{"formula": "monoclinic MnCuO2", "xc": "r2SCAN+U and HSE06", "high-frequency dielectric constant": 5.80, "ε_ion": 3.74, "refractive index n": 2.41, "linear birefringence": 0.505, "normal-incidence reflectivity from ε_∞": 0.171, "high-frequency polarizability α_∞ [Å³ per formula unit]": 6.80}
{"formula": "MgCdTeSe", "sg": "Cc", "xc": "DFT-HSE06", "high-frequency dielectric constant": 5.52, "refractive index n": 2.35, "linear birefringence": 0.006, "normal-incidence reflectivity from ε_∞": 0.162, "high-frequency polarizability α_∞ [Å³ per formula unit]": 17.4}
{"formula": "perovskite CrNdO3", "xc": "r2SCAN+U and HSE06", "high-frequency dielectric constant": 4.82, "ε_ion": 12.4, "refractive index n": 2.20, "linear birefringence": 0.022, "normal-incidence reflectivity from ε_∞": 0.140, "high-frequency polarizability α_∞ [Å³ per formula unit]": 7.72}
{"formula": "HgAg2GeTeS3", "sg": "Cm, No. 8", "xc": "r2SCAN and r2SCAN+rVV10", "high-frequency dielectric constant": 9.04, "ε_ion": 6.18, "refractive index n": 3.01, "linear birefringence": 0.073, "normal-incidence reflectivity from ε_∞": 0.251, "high-frequency polarizability α_∞ [Å³ per formula unit]": 33.9}
{"formula": "GaS2", "sg": "P-1, No. 2", "xc": "r2SCAN and r2SCAN+rVV10", "high-frequency dielectric constant": 5.37, "ε_ion": 3.19, "refractive index n": 2.32, "linear birefringence": 0.367, "normal-incidence reflectivity from ε_∞": 0.158, "high-frequency polarizability α_∞ [Å³ per formula unit]": 9.43}
{"formula": "AgBi2CuO2S2", "sg": "P-4m2", "xc": "DFT-r2SCAN", "remark": "has imaginary modes", "high-frequency dielectric constant": 10.1, "refractive index n": 3.18, "linear birefringence": 0.165, "normal-incidence reflectivity from ε_∞": 0.272, "high-frequency polarizability α_∞ [Å³ per formula unit]": 24.4, "highest infrared-active longitudinal optical mode frequency [cm^-1]": 513}
{"formula": "MgCaSi2O6", "sg": "C2/c, No. 15", "xc": "DFT-HSE06", "high-frequency dielectric constant": 2.57, "refractive index n": 1.60, "linear birefringence": 0.026, "normal-incidence reflectivity from ε_∞": 0.054, "high-frequency polarizability α_∞ [Å³ per formula unit]": 10.3, "expt.": "refractive index = 1.67 (diopside, at 589 nm, single value), size of the birefringence = 0.031 (diopside, at 589 nm)"}
{"formula": "V2ZnBa2O8", "sg": "P21/c, No. 14", "xc": "DFT-r2SCAN", "high-frequency dielectric constant": 3.57, "ε_ion": 7.31, "refractive index n": 1.89, "linear birefringence": 0.030, "normal-incidence reflectivity from ε_∞": 0.095, "high-frequency polarizability α_∞ [Å³ per formula unit]": 21.8}
{"formula": "Ag3KS2", "sg": "Fd-3m, No. 227", "xc": "DFT-r2SCAN", "remark": "has imaginary modes", "high-frequency dielectric constant": 5.39, "ε_ion": 3.67, "refractive index n": 2.32, "linear birefringence": 0.000, "normal-incidence reflectivity from ε_∞": 0.158, "high-frequency polarizability α_∞ [Å³ per formula unit]": 20.0}
{"formula": "TmNbO4", "sg": "C2/c", "xc": "DFT-HSE06", "high-frequency dielectric constant": 4.30, "refractive index n": 2.07, "linear birefringence": 0.104, "normal-incidence reflectivity from ε_∞": 0.122, "high-frequency polarizability α_∞ [Å³ per formula unit]": 8.89}
{"formula": "PdK3H5", "sg": "P4/mbm, No. 127", "xc": "DFT-HSE06", "high-frequency dielectric constant": 2.94, "refractive index n": 1.71, "linear birefringence": 0.046, "normal-incidence reflectivity from ε_∞": 0.069, "high-frequency polarizability α_∞ [Å³ per formula unit]": 14.6}
{"formula": "ZrCuBiS4", "sg": "Imma, No. 74", "xc": "DFT-r2SCAN", "high-frequency dielectric constant": 11.2, "ε_ion": 18.9, "refractive index n": 3.35, "linear birefringence": 0.049, "normal-incidence reflectivity from ε_∞": 0.292, "high-frequency polarizability α_∞ [Å³ per formula unit]": 28.8}
{"formula": "monoclinic CuF2", "xc": "PBEsol+U", "high-frequency dielectric constant": 2.89, "ε_ion": 3.41, "refractive index n": 1.70, "linear birefringence": 0.140, "normal-incidence reflectivity from ε_∞": 0.067, "high-frequency polarizability α_∞ [Å³ per formula unit]": 3.17}
{"formula": "Ag2SrO2", "sg": "I41/amd, No. 141", "xc": "DFT-HSE06", "high-frequency dielectric constant": 4.98, "refractive index n": 2.23, "linear birefringence": 0.054, "normal-incidence reflectivity from ε_∞": 0.145, "high-frequency polarizability α_∞ [Å³ per formula unit]": 11.4}
{"formula": "TiAg2Cs2S4", "sg": "P42/mcm, No. 132", "xc": "r2SCAN and r2SCAN+rVV10", "high-frequency dielectric constant": 4.65, "ε_ion": 2.82, "refractive index n": 2.16, "linear birefringence": 0.187, "normal-incidence reflectivity from ε_∞": 0.134, "high-frequency polarizability α_∞ [Å³ per formula unit]": 32.1}
{"formula": "NaO3", "sg": "Imm2, No. 44", "xc": "r2SCAN and HSE06", "high-frequency dielectric constant": 2.32, "ε_ion": 2.13, "refractive index n": 1.52, "linear birefringence": 0.416, "normal-incidence reflectivity from ε_∞": 0.043, "high-frequency polarizability α_∞ [Å³ per formula unit]": 3.77}
{"formula": "La(H2PO2)3·H2O", "sg": "P-1, No. 2", "xc": "DFT-HSE06", "high-frequency dielectric constant": 2.60, "refractive index n": 1.61, "linear birefringence": 0.031, "normal-incidence reflectivity from ε_∞": 0.055, "high-frequency polarizability α_∞ [Å³ per formula unit]": 18.0}
{"formula": "orthorhombic ZnCu2SiS4", "xc": "DFT-HSE06", "high-frequency dielectric constant": 5.99, "refractive index n": 2.45, "linear birefringence": 0.073, "normal-incidence reflectivity from ε_∞": 0.176, "high-frequency polarizability α_∞ [Å³ per formula unit]": 21.4}
{"formula": "Ta2NiTe2O10", "sg": "P-1, No. 2", "xc": "DFT-HSE06", "high-frequency dielectric constant": 4.59, "refractive index n": 2.14, "linear birefringence": 0.197, "normal-incidence reflectivity from ε_∞": 0.132, "high-frequency polarizability α_∞ [Å³ per formula unit]": 24.5}
{"formula": "Ag3Sn2Ge3P6", "sg": "I-43m", "xc": "DFT-r2SCAN", "high-frequency dielectric constant": 20.7, "ε_ion": 3.04, "refractive index n": 4.55, "linear birefringence": 0.000, "normal-incidence reflectivity from ε_∞": 0.409, "high-frequency polarizability α_∞ [Å³ per formula unit]": 60.7}
{"formula": "Sr2YCu2CoO7", "sg": "Ima2", "xc": "DFT-HSE06", "high-frequency dielectric constant": 4.50, "refractive index n": 2.12, "linear birefringence": 0.042, "normal-incidence reflectivity from ε_∞": 0.129, "high-frequency polarizability α_∞ [Å³ per formula unit]": 21.5}
{"formula": "FeCaSbO5", "sg": "C2/c, No. 15", "xc": "r2SCAN+U and HSE06", "high-frequency dielectric constant": 3.70, "ε_ion": 9.40, "refractive index n": 1.92, "linear birefringence": 0.105, "normal-incidence reflectivity from ε_∞": 0.100, "high-frequency polarizability α_∞ [Å³ per formula unit]": 11.8}
{"formula": "Al2CTe", "sg": "I-42d, No. 122", "xc": "DFT-HSE06", "high-frequency dielectric constant": 8.17, "refractive index n": 2.86, "linear birefringence": 0.129, "normal-incidence reflectivity from ε_∞": 0.232, "high-frequency polarizability α_∞ [Å³ per formula unit]": 12.6}
{"formula": "BaF2", "sg": "P63/mmc", "xc": "DFT-r2SCAN", "remark": "has imaginary modes", "high-frequency dielectric constant": 2.59, "refractive index n": 1.61, "linear birefringence": 0.050, "normal-incidence reflectivity from ε_∞": 0.054, "high-frequency polarizability α_∞ [Å³ per formula unit]": 4.17, "highest infrared-active longitudinal optical mode frequency [cm^-1]": 404, "expt.": "BaF2 (Fm-3m): electronic permittivity = 2.1, refractive index = 1.48, zone-centre LO phonon = 326 cm⁻¹ (infrared absorption)"}